Simulation summary

AgIr(PO4)2 in C2/m / DFT (r2SCAN) / crystallographic density D_x 5.41 g/cm3 / energy relative to competing phases 24 meV atom⁻¹ / E_coh 4.86 eV/atom / density of states at the Fermi level 0.23 per eV per atom
monoclinic Ca₂Li₇N in P2/m / r2SCAN+rVV10 / crystallographic density D_x 1.07 g/cm3 / energy relative to competing phases 22 meV atom⁻¹ / E_coh 2.31 eV/atom / density of states at the Fermi level 0.39 per eV per atom
monoclinic Cl₃CrRb in C2/c / r2SCAN+rVV10 / crystallographic density D_x 3.16 g/cm3 / energy relative to competing phases 17 meV atom⁻¹ / E_coh 3.54 eV/atom
cubic F₃KPd in Pm3̄m / DFT (r2SCAN) / crystallographic density D_x 4.34 g/cm3 / energy relative to competing phases -20 meV atom⁻¹ / E_coh 3.64 eV/atom [measured: F3KPd (orthorhombic, GdFeO3 type, Pnma): density = 4.4 g/cm³ (calculated from X-ray cell)]